Calculated properties

According to PBEsol, monoclinic YAlTaNbO8 [#3] (remark: doubtful: it includes the strain energy of another functional's geometry) has an energy of mixing from Y2TaNbO8 and Al2TaNbO8 in the P2 structure of 72.38 meV/atom.